Computed values

wolframite-type scandium tantalate, element: O / DFT (r2SCAN) / average O 1s screening shift: 1.54 eV